DFT results

We ran r2SCAN on MoNiSi (Cmcm) and found that its spectrally averaged (700–1350 nm) volume-normalised absorption of a small nanosphere in water is 3.6 μm² per μm³ and its spectrally averaged (400–700 nm) volume-normalised absorption of a small nanosphere in water is 12.2 μm² per μm³.

When Lu7Pd2Te2 (Imm2) is calculated with r2SCAN, the spectrally averaged (700–1350 nm) volume-normalised absorption of a small nanosphere in water is 6.5 μm² per μm³ and the spectrally averaged (400–700 nm) volume-normalised absorption of a small nanosphere in water is 22.2 μm² per μm³.